{"compound": "PdIn2Ga3", "space_group": "P63/mmc", "method": "DFT (r2SCAN)", "electric field gradient V_zz at Pd [×10²¹ V/m²]": -2.35, "EFG asymmetry parameter η at the Pd site": 0.00, "size of the Pd NMR quadrupolar coupling C_Q [MHz]": 37.5, "highest NQR transition frequency for Pd [MHz]": 11.2, "electric field gradient V_zz at In [×10²¹ V/m²]": 1.37, "EFG asymmetry parameter η at the In site": 0.00}
{"compound": "C14H15FeNO2", "space_group": "P21", "method": "r²SCAN+rVV10 shifted to the HSE06 gap", "refractive index extrapolated to infinite wavelength": 1.75, "clamped-ion dielectric permittivity ε(∞)": 3.06, "n(589 nm)": 1.78, "optical anisotropy Δn in the long-wavelength limit": 0.086, "birefringence (λ = 589 nm)": 0.104, "Abbe number": 36}
{"compound": "Ca2CuRh3O8", "space_group": "Cm", "method": "DFT (r2SCAN)", "C11 [GPa]": 208, "C12 [GPa]": 125, "C13 [GPa]": 80.1, "C22 [GPa]": 258, "C23 [GPa]": 89.4, "C33 [GPa]": 168}
{"compound": "KMn(SO4)2", "space_group": "P-1", "method": "r²SCAN+U shifted to the HSE06 gap", "refractive index n for 589 nm light polarised at 41° to the c axis": 1.62, "principal refractive index at 589 nm (34° from b)": 1.78, "refractive index n for 589 nm light polarised at 49° to the c axis": 1.82}
{"compound": "Pd7InAs2Te2", "space_group": "I4/mmm", "method": "DFT (r2SCAN)", "ρλ along the worst axis [×10⁻¹⁶ Ω m²]": 58.1}
{"compound": "GaAl(PO4)2", "space_group": "C2", "method": "DFT (r2SCAN)", "size of the Al NMR quadrupolar coupling C_Q [MHz]": 1.95, "highest NQR transition frequency for Al [MHz]": 0.543, "electric field gradient V_zz at P [×10²¹ V/m²]": 0.53, "EFG asymmetry parameter η at the P site": 0.86}
{"compound": "ScTi2Al5", "space_group": "I4/mmm", "method": "DFT (r2SCAN)", "NN Ti–Al separation [Å]": 2.76, "NN Sc–Al separation [Å]": 2.83}
{"compound": "Ag2AlGeS4", "space_group": "I-4", "method": "DFT (r2SCAN)", "heat of formation [eV/atom]": -0.49}
{"compound": "1T-VSeS", "space_group": "P3m1", "method": "r²SCAN+rVV10", "NN V–S separation [Å]": 2.35, "NN V–Se separation [Å]": 2.50}
{"compound": "FrCuF5", "space_group": "Immm", "method": "DFT (r2SCAN)", "average volume per atom [Å^3/atom]": 16.9}
{"compound": "kesterite Cu2ZnSnSe4", "method": "DFT (r2SCAN)", "average Bader charge of Cu [e]": 0.42, "average Bader charge of Zn [e]": 0.80, "average Bader charge of Sn [e]": 1.22, "average Bader charge of Se [e]": -0.72}
{"compound": "Sc6RhCu5", "space_group": "Cmmm", "method": "DFT (r2SCAN)", "unscreened free-carrier plasma energy ħω_p [eV]": 4.55, "minimum unscreened ħω_p over polarizations [eV]": 4.25, "lowest bulk plasmon energy [eV]": 12.93, "Q_LSP (−ε′/ε″) at 633 nm": 0.50, "solar absorptance at zero transmittance [%]": 40, "T_lum (film thickness 10 nm) [%]": 52}
{"compound": "Ca2CuFeO3Se", "space_group": "P4/nmm", "method": "DFT (r2SCAN)", "n-type DOS effective mass [mₑ]": 13, "effective conduction band density of states (300 K) [per cm³]": 1.2e+21, "ΔE to next CB (same spin) [eV]": 0.00, "hole effective mass m_h* [mₑ]": 1.1, "m*_DOS,h [mₑ]": 3.8, "N_V (300 K) [per cm³]": 1.8e+20}
{"compound": "K2GdP2S7", "space_group": "C2", "method": "r²SCAN+rVV10", "⟨μ_spin(Gd)⟩ including induced moments [μ_B]": 7}
{"compound": "CaNi3P2", "space_group": "C2/m", "method": "DFT (r2SCAN)", "R(450 nm) [%]": 40, "R(550 nm) [%]": 46, "R(633 nm) [%]": 50, "R(650 nm) [%]": 50}
{"compound": "CaLaAuSn", "space_group": "F-43m", "method": "DFT (r2SCAN)", "dip position in the reflection spectrum [nm]": 690, "minimum reflectance of the dip [%]": 47}
{"compound": "Sr2Cu5Ge3", "space_group": "Ibam", "method": "DFT (r2SCAN)", "average volume per atom [Å^3/atom]": 18.1}
{"compound": "Mg3Pd3Ga2", "space_group": "Cmcm", "method": "DFT (r2SCAN)", "width of the hyperbolic region [eV]": 0.00, "mean imaginary part of the interband dielectric function from 800 to 2500 nm": 49}
{"compound": "Zr3TiAu4", "space_group": "P4mm", "method": "DFT (r2SCAN)", "ω_p [eV]": 3.85, "root mean square (RMS) electron velocity on the Fermi surface [×10⁵ m/s]": 4.53, "ρ_0λ product [×10⁻¹⁶ Ω m²]": 16.2, "smallest principal plasma frequency [eV]": 3.25, "ħω_p (max) [eV]": 4.11, "resistivity scaling figure of merit ρλ for the best axis [×10⁻¹⁶ Ω m²]": 14.4}
{"compound": "SbTe3", "space_group": "Pmmm", "system": "121Sb Mössbauer spectroscopy", "method": "r²SCAN+rVV10", "Sb Mössbauer isomer shift with respect to InSb [mm/s]": -3.77, "Sb Mössbauer quadrupole coupling constant e²qQ [mm/s]": 5.19, "electric field gradient V_zz at Sb [×10²¹ V/m²]": -11.8, "EFG asymmetry parameter η at the Sb site": 0.23}
{"compound": "Mg3BN3", "space_group": "P63/m", "method": "DFT (r2SCAN)", "C11 [GPa]": 295, "C12 [GPa]": 59.6, "C13 [GPa]": 95.9, "C33 [GPa]": 193, "C44 [GPa]": 100}
{"compound": "BaSnF4", "space_group": "R-3m", "method": "DFT (r2SCAN)", "m_n* parallel to the (001) plane [mₑ]": 0.77, "electron effective mass along [001] [mₑ]": 0.47}
{"compound": "La2Ru2Zn3", "space_group": "C2/m", "method": "DFT (r2SCAN)", "C11 [GPa]": 144, "C12 [GPa]": 55.7, "C13 [GPa]": 61.6, "C22 [GPa]": 122, "C23 [GPa]": 95.5, "C33 [GPa]": 103}
{"compound": "YMgZn2Ga2", "space_group": "P-3m1", "method": "DFT (r2SCAN)", "ρλ along the worst axis [×10⁻¹⁶ Ω m²]": 17.5}